{"compound": "Pb5MgTeSe3S2", "space_group": "I4mm", "method": "HSE", "theoretical Eg [eV]": 0.64}